{"formula": "Mo2AlRh", "sg": "Cmmm", "case": "on the lattice of Mo2IrRh", "xc": "SCAN", "N(E) within ~0.2 eV of EF [states/eV per atom]": 0.665, "mean Fermi velocity ⟨vF⟩ [10⁵ m/s]": 3.989}
{"formula": "NiSbO2", "sg": "C2221", "xc": "r2SCAN meta-GGA", "N(E) within ~0.2 eV of EF [states/eV per atom]": 0.119, "spin polarisation in the vicinity of the Fermi level [%]": -70.54, "maximum site-projected spin moment [Bohr magnetons]": 1.050}
{"formula": "GaCdIr2", "sg": "P4/mmm", "xc": "LDA (VWN)", "N(E) within ~0.2 eV of EF [states/eV per atom]": 0.322, "mean Fermi velocity ⟨vF⟩ [10⁵ m/s]": 7.389}
{"formula": "Y2ZnSb", "sg": "Amm2", "xc": "LDA (VWN)", "N(E) within ~0.2 eV of EF [states/eV per atom]": 0.783, "mean Fermi velocity ⟨vF⟩ [10⁵ m/s]": 3.003}
{"formula": "AgPdSrBa", "sg": "Amm2", "xc": "HSE03", "N(E) within ~0.2 eV of EF [states/eV per atom]": 0.454, "mean Fermi velocity ⟨vF⟩ [10⁵ m/s]": 5.268}
{"formula": "Ti3Ru3BP2", "sg": "P-62m", "case": "on the lattice of Sc3Ru3BP2", "xc": "r2SCAN+SOC", "N(E) within ~0.2 eV of EF [states/eV per atom]": 0.920}
{"formula": "SrNiAgZn", "sg": "R3m", "xc": "DFT-LDA", "N(E) within ~0.2 eV of EF [states/eV per atom]": 0.476, "mean Fermi velocity ⟨vF⟩ [10⁵ m/s]": 5.359}
{"formula": "CuRhIr2", "sg": "I-4m2", "xc": "HSE06 hybrid DFT", "N(E) within ~0.2 eV of EF [states/eV per atom]": 0.709, "mean Fermi velocity ⟨vF⟩ [10⁵ m/s]": 5.024}
{"formula": "Ti4O", "sg": "Pm-3m", "case": "on the lattice of Zr4O", "xc": "TM", "N(E) within ~0.2 eV of EF [states/eV per atom]": 0.948}
{"formula": "La4PAsSb2", "sg": "P2/m", "case": "-1% uniaxial strain along [001]", "xc": "r2SCAN+D3(BJ)-ATM+SOC", "N(E) within ~0.2 eV of EF [states/eV per atom]": 0.080}
{"formula": "Al3Ag2Y", "sg": "P6/mmm", "xc": "r2SCAN meta-GGA", "N(E) within ~0.2 eV of EF [states/eV per atom]": 0.237}
{"formula": "SnNbZr", "sg": "I4/mmm", "case": "+3% biaxial strain in the (110) plane, other dimensions held", "xc": "DFT (PBEsol)", "N(E) within ~0.2 eV of EF [states/eV per atom]": 0.609, "elastic strain energy [meV per atom]": 37.92, "mean in-plane normal stress in the tension-positive convention [GPa]": 9.034}
{"formula": "EuC2", "sg": "I4/mmm", "case": "+3% biaxial strain in the (001) plane, other dimensions held", "xc": "r2SCAN meta-GGA", "remark": "doubtful: the average over energy may be far from the value at the Fermi level itself, and can even change the other way", "N(E) within ~0.2 eV of EF [states/eV per atom]": 1.681, "mean Fermi velocity ⟨vF⟩ [10⁵ m/s]": 0.676, "spin polarisation in the vicinity of the Fermi level [%]": 94.29}
{"formula": "CrB-type YSi", "case": "-3% uniaxial strain along [010]", "xc": "HSE06 hybrid DFT", "N(E) within ~0.2 eV of EF [states/eV per atom]": 0.412, "mean Fermi velocity ⟨vF⟩ [10⁵ m/s]": 5.516, "elastic strain energy [meV per atom]": 12.87, "σ_uniaxial (tensile > 0) [GPa]": -6.635}
{"formula": "La2CCl", "sg": "R-3m", "xc": "HSE03+SOC", "N(E) within ~0.2 eV of EF [states/eV per atom]": 0.367, "mean Fermi velocity ⟨vF⟩ [10⁵ m/s]": 5.278}
{"formula": "HfRhPtSi", "sg": "I-4m2", "case": "on the lattice of HfRhPtAl", "xc": "r2SCAN meta-GGA", "N(E) within ~0.2 eV of EF [states/eV per atom]": 0.944, "mean Fermi velocity ⟨vF⟩ [10⁵ m/s]": 2.173, "intraband plasma frequency ωp (isotropic average) [eV]": 3.531, "direction-averaged ρλ [10⁻¹⁶ Ω m²]": 10.61, "product of resistivity and electron mean free path along the c direction [10⁻¹⁶ Ω m²]": 9.844}
{"formula": "GaCuBa", "sg": "P-6m2", "case": "on the lattice of BaPdGa", "xc": "WC", "N(E) within ~0.2 eV of EF [states/eV per atom]": 1.027, "mean Fermi velocity ⟨vF⟩ [10⁵ m/s]": 3.419}
{"formula": "LaCu4Zn2", "sg": "I4/mmm", "xc": "HSE06 hybrid DFT", "N(E) within ~0.2 eV of EF [states/eV per atom]": 0.371}
{"formula": "GaSb3As4", "sg": "P-3m1", "xc": "DFT (PBEsol)", "N(E) within ~0.2 eV of EF [states/eV per atom]": 0.415}
{"formula": "PbTi2Zr2As", "sg": "I4mm", "case": "on the lattice of Zr2Ti2PbSb", "xc": "WC", "N(E) within ~0.2 eV of EF [states/eV per atom]": 0.916}
{"formula": "Ta2AuMg", "sg": "P4/mmm", "xc": "r2SCAN meta-GGA", "N(E) within ~0.2 eV of EF [states/eV per atom]": 0.678, "mean Fermi velocity ⟨vF⟩ [10⁵ m/s]": 4.935, "intraband plasma frequency ωp (isotropic average) [eV]": 5.522, "ωp (basal plane) [eV]": 6.236, "c-axis unscreened plasma energy [eV]": 3.705, "direction-averaged ρλ [10⁻¹⁶ Ω m²]": 9.350}
{"formula": "Fe4ZrMg", "sg": "F-43m", "xc": "DFT-LDA", "N(E) within ~0.2 eV of EF [states/eV per atom]": 0.792, "spin polarisation in the vicinity of the Fermi level [%]": 1.37, "maximum site-projected spin moment [Bohr magnetons]": 1.300}
{"formula": "VRh2Cu", "sg": "Ama2", "xc": "DFT (PBEsol)", "N(E) within ~0.2 eV of EF [states/eV per atom]": 0.519, "arithmetic mean of the Voigt and Reuss shear moduli [GPa]": 98.40, "Young's modulus (Voigt–Reuss–Hill average) [GPa]": 261.0, "νH": 0.326, "speed of sound (longitudinal, polycrystalline) [km/s]": 6.054, "S-wave velocity of the polycrystalline material [km/s]": 3.076}
{"formula": "V4Hf", "sg": "C2/m", "case": "on the lattice of HfNb4", "xc": "DFT-LDA", "N(E) within ~0.2 eV of EF [states/eV per atom]": 1.850}
{"formula": "CuTiB", "sg": "Cmcm", "case": "-2.25% biaxial strain in the (001) plane", "xc": "r2SCAN+D3(BJ)", "N(E) within ~0.2 eV of EF [states/eV per atom]": 0.316, "elastic strain energy [meV per atom]": 14.16, "mean in-plane normal stress in the tension-positive convention [GPa]": -9.813}
{"formula": "MoC", "sg": "Cmcm", "case": "on the lattice of MoB", "xc": "optB88-vdW", "N(E) within ~0.2 eV of EF [states/eV per atom]": 0.504, "mean Fermi velocity ⟨vF⟩ [10⁵ m/s]": 5.119}
{"formula": "W3Mn", "sg": "Cmmm", "xc": "r2SCAN-L", "N(E) within ~0.2 eV of EF [states/eV per atom]": 0.625, "mean Fermi velocity ⟨vF⟩ [10⁵ m/s]": 4.712, "spin polarisation in the vicinity of the Fermi level [%]": 19.82, "maximum site-projected spin moment [Bohr magnetons]": 2.124}
{"formula": "ZnCuLaMg", "sg": "F-43m", "case": "on the lattice of MgScCuZn", "xc": "SCAN", "N(E) within ~0.2 eV of EF [states/eV per atom]": 0.328, "mean Fermi velocity ⟨vF⟩ [10⁵ m/s]": 5.275}
{"formula": "ZrNbCN", "sg": "Pmm2", "xc": "r2SCAN meta-GGA", "N(E) within ~0.2 eV of EF [states/eV per atom]": 0.221}
{"formula": "blue gold (In2Au)", "case": "+1.5% uniaxial strain along [110], other dimensions held", "xc": "DFT (PBEsol)", "N(E) within ~0.2 eV of EF [states/eV per atom]": 0.347, "mean Fermi velocity ⟨vF⟩ [10⁵ m/s]": 11.51, "elastic strain energy [meV per atom]": 1.144, "σ_uniaxial (tensile > 0) [GPa]": 1.261}
{"formula": "Zr2HfCN2", "sg": "Immm", "xc": "optB88-vdW", "N(E) within ~0.2 eV of EF [states/eV per atom]": 0.276}
{"formula": "SrCoSi", "sg": "P4/nmm", "xc": "rev-vdW-DF2", "N(E) within ~0.2 eV of EF [states/eV per atom]": 0.573}